The reaction [C2H3O2]* + Ru(chd)(CO)3 → [C2H3O2]Ru(chd)(CO)2* + CO (Ru(chd)(CO)3 = tricarbonyl(1,3-cyclohexadiene)ruthenium) at a full inhibitor layer of acetic acid (bound by AcOH + OH* → C2H3O2* + H2O; 0.7 per nm²) on methylated amorphous SiO2 (a model of SiOCH), with 2.8 Si-CH3 and 1.4 OH per nm² (1.45 nm² cell) was studied in HSE06-D3(BJ)//r²SCAN+rVV10 (remark: not checked against measurements; an unconfirmed saddle; one patch of a glass that a learned potential made; the slab may have a lower form), where its transition-state energy relative to the separated reactants equals 1.23 eV and its barrier height measured from the adsorbed state equals 1.89 eV.
An O atom (bonded to 2 In and 1 Ga; 2.78 Å from the defect) at an O vacancy holding one H (charge +1; as H on metal; the missing O was bonded to 3 In; nearest metals In at 2.0 Å, In at 2.2 Å, In at 2.2 Å, Ga at 3.0 Å and Zn at 3.1 Å) in amorphous In-Ga-Zn oxide (In:Ga:Zn = 4:2:3) was studied in HSE06 on r²SCAN geometries (remark: such values missed their lab check; a learned potential made the glass), where its ¹⁷O NMR quadrupolar coupling parameter C_Q equals 6.25 MHz.
Within r²SCAN-D4//rev-vdW-DF2, solid Ru(C5H4Br)(C5H5) (C5H4Br has SMILES Brc1ccc[cH-]1) (crystal of discrete molecules packed in P21/m, 2 f.u. in the primitive cell) (remark: the same calculation in rev-vdW-DF2 missed its lab check on differences between like compounds) is found to have a ΔE_sub (static, no vibrations) of 87.9 kJ mol⁻¹, a heat of sublimation at 298 K of 82.6 kJ mol⁻¹ and a D4 contribution to ΔE_sub (static) of 54.5 kJ mol⁻¹.
the ionizing electron–MgCl(NH₂) collision in the gas phase that yields the MgCl cation, a neutral NH₂ fragment and 2 free electrons was studied in PBE0-D3(BJ)//ωB97X-D3(BJ) (remark: not checked against measurements), where its thermochemical reaction threshold ΔE(0 K) equals 11.16 eV.
Within PBE0-D3(BJ), gaseous Cu(nacnac)(SMe2) (nacnac: N,N'-dimethyl-2,4-pentanediiminato) is found to have a shortest Cu-N bond length (center to ligand) of 1.925 Å, a max. Cu-N bond length (central atom to ligand) of 1.928 Å, a r(Cu-S) between the central atom and the ligand of 2.146 Å, a q_IAO of the central Cu of 0.63 e and a Q_Bader of the central Cu of 0.56 e.
Within LAK on r²SCAN geometries, c-Ge (Fd-3m) at a substitutional Al doping level of 8.1×10²⁰ cm⁻³ (atomic fraction 1.85%) (neutral dopants arranged periodically, fixed undoped r2SCAN cell, without spin-orbit interaction, E_c evaluated at L) (remark: not checked against measurements) is found to have a Fermi energy measured down from the top of the valence band in the dopant-free host with as many holes and a uniform neutralizing background of 0.357 eV.
Within rev-vdW-DF2//r²SCAN+rVV10, an inhibitor layer of (dimethylamino)trimethylsilane (bound by SiMe3(NMe2) + H* → SiC3H9* + C2H7N) on hydroxylated (0001) surface of wurtzite ZnO with 5.6 bridging OH groups per nm² (1.44 nm² periodic slab model) (remark: r2SCAN+rVV10 missed its lab check on layers' densities and losses; this layer may not form) is found to have a saturation uptake per unit area, until sites run out or further molecules gain over 0.5 eV less than the first of 2.8 molecules per nm².
Within RPBE on r²SCAN geometries, a neutral monovacancy (V_Ru) in Ru (elemental ruthenium) (space group P6₃/mmc, hexagonal) (remark: not checked against measurements) is found to have an E_form of 2.65 eV.
an extra La atom in hydrogenated amorphous silicon carbide (SiC:H) with 42% H (charge +1, mean over cells' lowest sites) was studied in DFT-r2SCAN (remark: the glass is a bond-switching model), where its net magnetic moment (spin) equals 0 μ_B.
Within DFT-r2SCAN, Al on the Si site at the (114)[1-10] symmetric tilt grain boundary in C11b WSi₂ (0.82 nm² per solute atom) (remark: not checked against measurements) is found to have a minimum segregation energy over all sites, relative to a substitutional site in bulk WSi₂ (negative if bound) of -0.02 eV.
the gas-phase reaction SiMe3(OtBu) → SiMe3(OH) + Me2C=CH2 was studied in ωB97M(2)//PBE0-D3(BJ) (remark: not checked against measurements), where its reaction enthalpy at 298 K equals 58.8 kJ mol⁻¹.
Within r²SCAN on r²SCAN+rVV10 geometries, a surface Hf atom (bonded to 6 O, and to N of the adsorbate; 0.9 Å below the adsorbate-free surface's top heavy atom) beside reacted SiH2(NHtBu)2 (split into C4H12NSi (on Hf and O) and C4H10N (on Hf)) on bare, unpassivated (-111) surface of the monoclinic polymorph of HfO₂ (surface concentration Γ = 0.76 nm⁻²) (remark: other products may be lower) is found to have a ground-state Bader charge of Hf of 2.64 e and a Hf Bader charge (core-hole state, incl. hole charge) of 2.75 e.